| Compound | Space group | Case | Functional | Remark | Result |
|---|---|---|---|---|---|
| Si dangling bond (backed by two O and one Si) with added NH2 near the interface of SiO2 on Si(001) (model 2) | - | 0.9 Å into the amorphous SiO2 from interface 1 | r2SCAN | one site in one model; the defect moves or rebonds away from this site; the site was built around H, so may be tight; a lower structure may be missing; its depth differs with its charge; not checked against measurements | passivation reaction energy (negative if exothermic) exchanging atoms with N₂ molecules and H₂ molecules at a Fermi level at mid-gap of Si -1.73 eV; energy change on passivation by NH₃, giving off 1/2 H₂, with the Fermi level at the centre of the silicon band gap (negative if energy is released) -0.74 eV |
| cubic dysprosium sesquioxide | - | Au interstitial (Auᵢ) | HSE06 | a lower state may be missing; spin-orbit coupling matters here, and is left out; the carriers may be the host's own; less sure for a partly filled d or f shell; the host's gap may be too narrow; this method missed its lab check | transition level ε(+3/+1) measured from the VBM 1.16 eV; transition level ε(+3/+1) measured down from the CBM 4.30 eV; transition level ε(+1/-1) measured from the VBM 3.39 eV; transition level ε(+1/-1) measured down from the CBM 2.08 eV |
| monoclinic hafnium(IV) oxide | P2₁/c, No. 14 | defect pair of Hf-site Si and the Cu interstitial (Si(Hf)–Cuᵢ), charge +2, spin 1/2, about C1 symmetry, nucleus: O with 1 Cu at 1.92 Å and 3 Hf at 2.13 to 2.17 Å, 1.92 Å from the atom with the most spin | r2SCAN on HSE06 geometries | in a test radical the isotropic part was over 25% off the all-electron value | Fermi contact hyperfine coupling a_iso of ¹⁷O -30.1 MHz; anisotropic ¹⁷O hyperfine coupling constant b (A∥ = a + 2b) -15.3 MHz |
| atomic H adsorbed on Ni-terminated δ-Ni₂Si(100) (axes b < a < c) precovered with 7.6 CH₃ per nm² | - | 1.05 nm² cell | RPBE//rev-vdW-DF2 | the same calculation in rev-vdW-DF2 missed its lab check on clean surfaces; the search may have missed a lower arrangement of the layer | formation energy with H₂(g) as the reference state 0.12 eV; shift in adsorption energy vs. the clean surface (positive if weaker) 0.30 eV |
| loss of one H atom from adsorbed Ru(CH₂CHCHCH₂)(CO)₃ to the Ru(0001) surface, leaving Ru(CH₂CHCHCH)(CO)₃* and H*, at an oxygen precoverage of 10.1 atoms per nm² | - | 1.59 nm² cell | harmonic transition-state theory on rev-vdW-DF2 | this method missed its lab check on clean surfaces' barriers; may be too fast, as any rise to the separated fragments isn't counted | base-10 logarithm of the reaction probability per incident gas molecule at 300 °C, if not blocked by the layer -1.8 |
| the aqueous cleavage of the Si-N bond of Si(NHSiH3)(NH2)2-NH2 (a cluster model of silicon nitride) by two HF | - | 3 further explicit waters, etchant at 1 mol/L, its parts already together, associative path | ωB97M-V/C-PCM//B3LYP-D4 | this method missed its lab check | product-complex free energy at 25 °C, referenced to the free reactants -115.8 kJ/mol |
| amorphous SiO₂ with a surface OH density of 4.1 nm⁻² | - | band of the bend of OH bonded to Si (the lower in wavenumber of 2 such; 2 modes per cell) at the reacting site after the step O-H* + SiMe3(OEt) → O-SiMe2(OEt)* + CH4, 1.5 nm² cell | PBEsol | not checked against measurements; one small patch, and a learned potential made the glass; the product may have lower forms; rough, from few k-points | sum of the two in-plane components of the infrared intensity per cell 21 km/mol |
| atomic Cl adsorbed on Al/Cu-terminated θ-CuAl2(101) | - | - | detailed balance with unit sticking on r2SCAN+rVV10//rev-vdW-DF2 | the same calculation in rev-vdW-DF2 missed its lab check on binding energies | log10 of the rate constant for desorption in s⁻¹ at 200 °C -28.0; log10 of the rate constant for desorption in s⁻¹ at 300 °C -20.7; log10 of the rate constant for desorption in s⁻¹ at 400 °C -15.5 |
| loss of the last ligand from Al(N(CH₃)₃)* to form Al* and N(CH₃)₃* on Pt(111) | - | - | rev-vdW-DF2 | this method puts whole depositions too far uphill | reaction energy E_rxn, non-interacting separate adsorbates 0.60 eV |
| isolated Zn adatom on monolayer-CH₃-covered Si(111), one CH₃ bonded to each top Si atom | - | unreacted with the surface | r2SCAN+rVV10 | this method missed its lab check | E_bind vs. free atom (> 0 if bound) 0.11 eV |
| interstitial Mo in amorphous ZrO₂ | - | charge +6, Fermi level at mid-gap, mean over cells' lowest sites | r2SCAN+rVV10 on r2SCAN geometries | not checked against measurements; a learned potential made the glass | insertion energy relative to bulk Mo 0.51 eV; solution energy relative to an isolated Mo atom -5.48 eV |
| monoclinic gallium sesquioxide | - | defect pair of Ga-site Li and a missing O atom (Li(Ga)–v(O)), charge 0, on the O site with 3 Ga at 1.84 to 1.94 Å and the Ga site with 4 O at 1.84 to 1.87 Å, atom: Ga with 5 O at 1.89 to 2.03 Å, 2.2 Å from the defect | HSE06 ΔSCF on r2SCAN geometries | such values missed their lab check, which had only other elements | gallium 2p core-electron binding energy minus its value at the same site in the defect-free lattice 0.69 eV; Ga 2p XPS chemical shift vs. the mean of all gallium sites in the defect-free crystal 0.64 eV |
| protonolysis reaction Nb(CH₃)₃Cl₂(g) + CH₃OH(g) → Nb(CH₃O)(CH₃)₂Cl₂(g) + CH₄(g) | - | - | transition-state theory with Eckart tunneling on r2SCAN-D4//ωB97X-D3(BJ) | the same calculation in ωB97M-V missed its lab check on rates | base-10 logarithm of the limiting high-pressure rate constant k∞ in cm³ molecule⁻¹ s⁻¹ at 100 °C -18.0; base-10 logarithm of the limiting high-pressure rate constant k∞ in cm³ molecule⁻¹ s⁻¹ at 200 °C -17.4; base-10 logarithm of the limiting high-pressure rate constant k∞ in cm³ molecule⁻¹ s⁻¹ at 300 °C -16.9; base-10 logarithm of the limiting high-pressure rate constant k∞ in cm³ molecule⁻¹ s⁻¹ at 400 °C -16.5 |
| c-diindium trioxide | - | O-site Si (Si(O)), charge +4, Si relaxed off the site, like an interstitial beside a vacancy, no free-carrier scattering | HSE06 (partly with r2SCAN force constants) + T-matrix and Boltzmann transport | the same calculation in r2SCAN missed its lab check on dopants that give free carriers; the defect's scattering is probably a little low; rough, as it's largely extrapolated to long waves | κL at 300 K with 1 × 10²¹ defects/cm³ 2.98 W/m·K |
| additional He atom in a-TaN | - | in one cell, at the highest saddle of the easiest endless path, with nearby atoms Ta 1.91, N 2.08, Ta 2.27 Å away | r2SCAN | a learned potential made the glass; no mode is imaginary here, as the unstable one also moves the host | lowest of the three local vibrational mode (LVM) frequencies of He in the frozen host 268 1/cm; middle of the three He normal-mode frequencies in a rigid host 569 1/cm; ν_max of the three He modes (host fixed) 783 1/cm |
| NH₂* + O* → NH* + OH* step on the (0001) surface of Ti₅Si₃ with mixed Si/Ti termination | - | - | rev-vdW-DF2 | not checked against measurements; the program warned about an electronic state; an adsorbed atom has sunk below the surface | reaction energy E_rxn, non-interacting separate adsorbates 0.66 eV |